Simulation summary

Fe2Pd6B (space group Fm-3m, #225) was studied in r2SCAN + spin-orbit coupling, where its magnetic anisotropy constant equals 0.81 MJ/m³ and its magnetic anisotropy energy equals 0.32 meV per magnetic atom. Within r2SCAN+rVV10, SrLaAuTe3 (space group Pnma, #62) is found to have a field gradient Vzz (Au) of 41.6 ×10²¹ V/m², a field gradient's asymmetry (Au) of 0.13, a quadrupole coupling size (Au) of 550 MHz and a highest NQR line (Au) of 276 MHz. K2IrTe3O12 (space group C2/m, #12) was studied in r2SCAN, where its field gradient Vzz (Ir) equals 22.5 ×10²¹ V/m² and its field gradient's asymmetry (Ir) equals 0.79. cubic copper tantalum sulfide (110) on zinc-blende beryllium telluride (110) was studied in r2SCAN+rVV10, where its work of separation equals 0.57 J/m² and its interface dipole equals 1.59 eV. Within r2SCAN, the 193Ir Mössbauer effect in La2Rh3IrGa4 (space group P-4m2, #115) is found to have a quadrupole splitting (Ir) of 1.41 mm/s, a field gradient Vzz (Ir) of 9.12 ×10²¹ V/m² and a field gradient's asymmetry (Ir) of 0.00. Within r2SCAN + spin-orbit coupling, orthorhombic calcium metaplumbate (remark: The undoped crystal's own electrons and holes change the coefficient by 10 μV/K or more up to 10¹⁸ per cm³ at 900 K, and the second set's often at heavier doping and lower temperature too. Those values hang on the gap, and on giving electrons and holes the same relaxation time. r2SCAN usually makes a gap too narrow. HSE06 gives these bands a gap of 1.70 eV) is found to have a undoped carriers of each sign (600 K) of 8.6e+14 per cm³. Within r2SCAN, alpha-quartz beryllium fluoride (space group P3_121, #152) is found to have a rms displacement at 298 K (Be, c) of 0.100 Å, a rms displacement at 298 K (Be, perpendicular to c) of 0.105 Å, a rms displacement at 298 K (F, c) of 0.128 Å and a rms displacement at 298 K (F, perpendicular to c) of 0.133 Å. Sc5Mg2Ir2Pd (space group P4/mbm, #127) was studied in r2SCAN, where its field gradient Vzz (Ir) equals -19.7 ×10²¹ V/m² and its field gradient's asymmetry (Ir) equals 0.63. Within r2SCAN with HSE06 band edges, Al_{Ti} in TiGeO4 (space group Cmmm, #65) (at the chemical potential limit most favorable to the defect) is found to have a formation energy with Fermi level in mid gap of 0.63 eV. BaRh(SO4)2 (space group P-1, #2) was studied in r2SCAN, where its mean electron mass equals 22.00 electron masses. cubic SiC2N4(100) on tetragonal tin(IV) fluoride (001) was studied in r2SCAN+rVV10, where its work of separation equals 0.34 J/m². Within HSE06 + spin-orbit coupling, hole-type charge carriers in beta-strontium aluminate (space group P6_3, #173) is found to have a highest power factor over relaxation time (600 K) of 6.1 ×10¹⁰ W/(m K² s) and a highest power factor over relaxation time (900 K) of 7.0 ×10¹⁰ W/(m K² s). The 197Au Mössbauer spectrum of ZrAuAl (space group P-6m2) was studied in r2SCAN, where its quadrupole splitting (Au) equals 3.42 mm/s, its field gradient Vzz (Au) equals 32.2 ×10²¹ V/m² and its field gradient's asymmetry (Au) equals 0.00. Within r2SCAN shifted to the HSE06 gap, Li3Ce2PuS6 (space group C2/m, #12) is found to have a calculated onset above band gap of 0.24 eV, an onset of direct absorption at 10 per μm of 4.06 eV, a direct absorption at 589 nm of 0.00 per μm and an efficiency of an ideal solar cell 0.5 μm thick by direct absorption of 9.2 %. Within r2SCAN, LaAuO2 (space group P6_3/mmc, #194) is found to have a field gradient Vzz (Au) of -44.2 ×10²¹ V/m² and a field gradient's asymmetry (Au) of 0.00. Within r2SCAN+rVV10, Y8PtSb3Te4 (space group R-3m, #166) is found to have a field gradient Vzz (Pt) of -7.25 ×10²¹ V/m² and a field gradient's asymmetry (Pt) of 0.00.